| crystal | case | theory | remark | +4/+1 CTL referenced to the VBM of amorphous In2O3 [eV] |
|---|---|---|---|---|
| O-deficient site (V_O) with added N close to the a-HfO2/a-In2O3 interface | 2.0 Å into the amorphous HfO2 from interface 1 | HSE | one site in one model; the defect moves or rebonds away from this site; includes a wider rearrangement of the stack; this method missed its lab check | 2.01 |